First-principles data

Formula & Theory & Remark & E_m of the Al–vacancy complex on Cu sites [eV] \\
\hline
lattice diffusion of Al in fcc Cu & RPBE & the same calculation in r2SCAN missed its lab check & 0.65 \\